Computed values

| formula | symmetry | system | functional | remark | result |
|---|---|---|---|---|---|
| orthorhombic Sc3Cu2Ga9 | Immm | neutral Cu_i center, 42 atoms per supercell | LDA | - | density of states within about 0.4 eV of the Fermi energy 0.340 states/eV per atom |
| cubic V3W | Fm-3m | neutral Va_V center (next to 8 V), 32 atoms per supercell | BEEF-vdW | - | density of states within about 0.4 eV of the Fermi energy 1.371 states/eV per atom |
| hexagonal Pd6Ge2S | P-62m | - | PBEsol | - | bulk modulus K 173 GPa |
| monoclinic Zr2Ta2MoC5 | C2/m | N_C center (next to 6 Ta), 1 of 15 replaced | MACE-MPA-0 (machine-learned potential) | - | substitutional energy -0.80 eV |
| tetragonal ordered Mg0.2Hg0.8Se (100) surface | I-4m2 | 6.5 Å thick | AM05 | - | electron affinity (EA) 4.05 eV |
| monoclinic ordered Cd0.5Hg0.5Te | Pm | In_Hg center (site 1 of 3), 1 of 6 replaced | HSE06 | doubtful | substitutional energy 0.36 eV |
| TiO2-II | Pbcn | K substituting for Ti, 1 in 8 | r2SCAN | doubtful: the cell isn't fully relaxed | total spin moment per cell 3 μB; largest single-site spin moment (m_max) 0.810 μB |
| orthorhombic CaPbO3 (001) surface | Pnma | 11.3 Å thick | HSE06 | - | mean nearest-neighbour (NN) spacing 2.165 angstrom; height difference between the highest and lowest nuclei in the film 10.17 angstrom; shortest nearest-neighbor distance 2.033 angstrom |
| tetragonal NaBTiO4 (100) surface | I-4 | 4.9 Å thick | r2SCAN | - | E_surf 0.55 J/m² |
| tetragonal TiGeO4 | I4_1/a | - | HSE06 | - | bulk modulus K 207 GPa |
| tetragonal Pd2AgGa (110) surface | P4/mmm | 4.1 Å thick | HSE12s | - | calculated E_gap 0.00 eV |
| YbAuSb | P63mc | (10-10) surface, 12.1 Å film | SCAN+rVV10 | - | density of states within about 0.2 eV of the Fermi energy 0.171 states/eV per atom |